First-principles data

Si(100)-(2×1), with one F on each dimer atom, one impact of a neutral 50 eV Ar atom, incident along the normal, aimed at a point 0.1 Å from the highest Si atom, on a line that passes 0.59 Å from F 1.5 Å above the top and 0.10 Å from Si at the top, slab at 0 K, at the moment of the greatest force on the projectile; RPBE on r2SCAN geometries (remark: not checked against measurements; one trajectory, not a mean); potential energy change ΔE$_{pot}$ from the resting slab and far-off projectile 16.04 eV